With PBE0-D3(BJ)/SMD//B3LYP-D4, we obtain for the aqueous cleavage of the Si-O bond of SiH3-OSiH3 (a cluster model of hydrogen silsesquioxane) by water (3 further explicit waters, in pure water, associative path) (remark: this method missed its lab check) a Gibbs energy barrier at 25 °C (largest rise from the reactants or any minimum reached first) of 79.4 kJ/mol and a log10 of the Eyring rate per bond in s⁻¹ (25 °C, in pure water) of -1.1.

Calculations on aqueous Si-N acid hydrolysis of Si(NH2)3-N(SiH3)2 (SiN cluster model) with H3O⁺ (3 further explicit waters, etchant at 1 mol/L, associative path) with ωB97M-V/C-PCM//B3LYP-D4 (remark: this method missed its lab check; probably overstates the barrier, as another protonated group would leave first; ωB97M-V's Si-N barriers are far below those from measured etch rates) yield a Gibbs energy barrier at 25 °C (largest rise from the reactants or any minimum reached first) of 83.0 kJ/mol and a log10 of the Eyring rate per bond in s⁻¹ (25 °C, 1 mol/L of etchant) of -1.7.

With LC-ωPBE-D3(BJ)/SMD//B3LYP-D4, we obtain for H3PO4-assisted hydrolysis of the Si–N bond in the silicon nitride cluster model Si(NHSiH3)2(NH2)-NHSiH3 in aqueous solution (3 further explicit waters, etchant at 1 mol/L, associative path) (remark: this method missed its lab check; probably overstates the barrier, as another protonated group would leave first; another path, with a much lower barrier, may be taken instead; ωB97M-V's Si-N barriers are far below those from measured etch rates) a Gibbs energy barrier at 25 °C (largest rise from the reactants or any minimum reached first, even off the path) of 59.1 kJ/mol and a log10 of the Eyring rate per bond in s⁻¹ (25 °C, 1 mol/L of etchant) of 2.4.

With r²SCAN-D4/SMD//B3LYP-D4, we obtain for the aqueous cleavage of the Si-Si bond of Si(OH)3-SiH3 (a cluster model of silicon) by water (helped by HF) (3 further explicit waters, etchant at 1 mol/L, associative path) (remark: this method missed its lab check) a Gibbs energy barrier at 25 °C (largest rise from the reactants or any minimum reached first) of 97.1 kJ/mol and a log10 of the Eyring rate per bond in s⁻¹ (25 °C, 1 mol/L of etchant) of -4.2.

Calculations on Si–O bond cleavage in Si(OSiH3)3-OH (a cluster model of SiO2) by H2SO4 in aqueous solution (3 further explicit waters, etchant at 1 mol/L, its parts already together, associative path) with PBE0-D3(BJ)/SMD//B3LYP-D4 (remark: this method missed its lab check) yield a Gibbs energy barrier at 25 °C (largest rise from the reactants or any minimum reached first) of 80.0 kJ/mol and a log10 of the Eyring rate per bond in s⁻¹ (25 °C, 1 mol/L of preassociated etchant) of -1.2.

With DLPNO-CCSD(T)/CBS//B3LYP-D4 plus ωB97M-V/SMD solvation, we obtain for Si–Si bond rupture on H₂O attack in aqueous medium (silicon represented by the cluster SiH2F–SiH3) (3 further explicit waters, in pure water, associative path) (remark: this method missed its lab check; the vibrations don't confirm a saddle) a Gibbs energy barrier at 25 °C (largest rise from the reactants or any minimum reached first) of 107.2 kJ/mol and a log10 of the Eyring rate per bond in s⁻¹ (25 °C, in pure water) of -6.0.

Calculations on the SiON wet-etch step in which F⁻ cleaves the Si-O bond of the model cluster Si(NH2)2(OH)-OSiH3 in water (3 further explicit waters, etchant at 1 mol/L, associative path) with ωB97M-V/SMD//B3LYP-D4 (remark: this method missed its lab check) yield a Gibbs energy barrier at 25 °C (largest rise from the reactants or any minimum reached first) of 67.7 kJ/mol, a log10 of the Eyring rate per bond in s⁻¹ (25 °C, 1 mol/L of etchant) of 0.9 and a log10 of the second-order Eyring rate constant per bond in L mol⁻¹ s⁻¹ (25 °C, dilute limit) of 0.9.

With r²SCAN-D4/SMD//B3LYP-D4, we obtain for cleavage of the Si–C bond in Si(OH)3-CH3, a molecular model of low-k organosilicate glass, by aqueous H3PO4 (3 further explicit waters, etchant at 1 mol/L, dissociative path) (remark: this method missed its lab check) a Gibbs energy barrier at 25 °C (largest rise from the reactants or any minimum reached first) of 148.5 kJ/mol and a log10 of the Eyring rate per bond in s⁻¹ (25 °C, 1 mol/L of etchant) of -13.2.

Calculations on the cleavage of the Si–O bond by aqueous HF2⁻ in the Si(OH)F2-OSiH3 cluster model of SiO2 (3 further explicit waters, etchant at 1 mol/L, an alternative to the lowest path found, associative path) with r²SCAN-D4/SMD//B3LYP-D4 (remark: this method missed its lab check) yield a Gibbs energy barrier at 25 °C (largest rise from the reactants or any minimum reached first) of 32.2 kJ/mol.

Calculations on the attack of aqueous H3PO4 on Si(SiH3)3–H (molecular model of Si) with Si–H bond rupture (3 further explicit waters, etchant at 1 mol/L, direct path with no adduct) with PBE0-D3(BJ)/SMD//B3LYP-D4 (remark: this method missed its lab check) yield a Gibbs energy barrier at 25 °C (largest rise from the reactants or any minimum reached first) of 111.5 kJ/mol and a log10 of the Eyring rate per bond in s⁻¹ (25 °C, 1 mol/L of etchant) of -6.7.

Calculations on the aqueous cleavage of the Si-O bond of Si(CH=CH2)(OH)2-OSiH3 (a cluster model of a low-k film or a silane's monolayer) by water (helped by H3PO4) (3 further explicit waters, etchant at 1 mol/L, associative path) with LC-ωPBE-D3(BJ)/SMD//B3LYP-D4 (remark: this method missed its lab check) yield a Gibbs energy barrier at 25 °C (largest rise from the reactants or any minimum reached first) of 84.6 kJ/mol and a log10 of the Eyring rate per bond in s⁻¹ (25 °C, 1 mol/L of etchant) of -2.0.

Calculations on Si–N bond cleavage in Si(NH2)3-NHSi(CH3)3 (a cluster model of SiCN) by F⁻ in aqueous solution (3 further explicit waters, etchant at 1 mol/L, associative path) with LC-ωPBE-D3(BJ)/SMD//B3LYP-D4 (remark: this method missed its lab check; ωB97M-V's Si-N barriers are far below those from measured etch rates) yield a Gibbs energy barrier at 25 °C (largest rise from the reactants or any minimum reached first) of 88.3 kJ/mol and a log10 of the Eyring rate per bond in s⁻¹ (25 °C, 1 mol/L of etchant) of -2.7.